Computed values

amorphous SiO2 with 4.1 OH per nm², MoO2Cl2 adsorbed on a full inhibitor layer of octylphosphonic acid (bound by OctPO3H2 + OH* → PC8H18O3* + H2O; 4.1 per nm²), less one molecule per cell,, 1.45 nm² cell, gas at 10 Pa; transition-state theory on ωB97M-V//r2SCAN+rVV10 (remark: not checked against measurements; one patch of a glass that a learned potential made; the reference layer relaxed to a lower form; the slab has a lower form; with estimated vibrations); log₁₀ of the equilibrium fractional surface coverage of the undissociated molecule at 400 °C, reactions excluded -10.1
clean W(110), reaction Ta(NMe2)5 → Ta(NMe2)4* + NMe2* (Ta(NMe2)5 = pentakis(dimethylamido)tantalum) at a full inhibitor layer of butanethiol (bound by BuSH → C4H9S* + ½ H2; 6.1 per nm²), less one molecule per cell,, supercell area 1.48 nm², p_gas = 10 Pa; transition-state theory on r2SCAN+rVV10 (remark: not checked against measurements; from a constrained structure, not a true saddle; the final products' energy is unknown; the inhibitors move aside, over an unknown barrier; the reference layer relaxed to a lower form; with estimated vibrations); log10 of the net rate per site in s⁻¹ at 150 °C, ignoring competing reactions -88.5; log10 of the net rate per site in s⁻¹ at 250 °C, ignoring competing reactions -72.8; log10 of the net rate per site in s⁻¹ at 350 °C, ignoring competing reactions -62.1
bare TiN(100), dicobalt hexacarbonyl tert-butylacetylene adsorbed, 1.16 nm² cell; r2SCAN+rVV10 (remark: not checked against measurements; the adsorbed molecule has a nearly broken bond); adsorption energy for molecular (undissociated) adsorption, negative if favorable -2.86 eV
clean Cu(111), reaction C3H4F3S* → C3H4F3* + S* at a full inhibitor layer of CF3C2H4SH (bound by CF3C2H4SH → C3H4SF3* + ½ H2; 6.1 per nm²), simulation cell cross-section 1.48 nm²; r2SCAN+rVV10 (remark: a structure isn't fully relaxed); d_TS(S–C) of the bond cleaved in the reaction 2.61 angstrom; lower bound for the imaginary normal-mode frequency of the first-order saddle point 177 cm-1; zero-point vibrational energy correction to the reaction barrier -0.06 eV
amorphous HfO2 with 6.7 OH per nm², reaction C4H11O3Si* + H2O → Si(nBu)(OH)3 + OH* at a full inhibitor layer of butyltrihydroxysilane (bound by Si(nBu)(OH)3 + OH* → SiC4H11O3* + H2O; 4.2 per nm²), 1.19 nm² cell, gas at 10 Pa; transition-state theory on ωB97M-V//r2SCAN+rVV10 (remark: r2SCAN+rVV10 missed its lab check on layers' densities and losses; a higher saddle may lie on the way; a lower path may exist; one patch of a glass that a learned potential made; the reference surface relaxed to a lower form); Arrhenius activation energy referenced to the adsorbed state at 250 °C 1.06 eV; decadic logarithm of the rate coefficient in s⁻¹ for reaction out of the adsorbed state at 250 °C 2.1; common logarithm of the rate coefficient for the reverse process (per second) at 250 °C 8.9; decadic logarithm of the reaction probability per incident molecule at 250 °C -8.6
Ru(0001) surface covered by a quarter monolayer of oxygen on hcp sites in a (2×2) pattern, reaction HfCp(NMe2)3 → Hf(C5H5)(NMe2)2* + NMe2* (HfCp(NMe2)3 = (cyclopentadienyl)tris(dimethylamido)hafnium), supercell area 1.01 nm², p_gas = 10 Pa; transition-state theory on rev-vdW-DF2//r2SCAN+rVV10 (remark: this method missed its lab check on sticking probabilities; crowded by its periodic images; the adsorbed molecule has a nearly broken bond); decadic logarithm of the rate coefficient in s⁻¹ for reaction out of the adsorbed state at 250 °C 9.8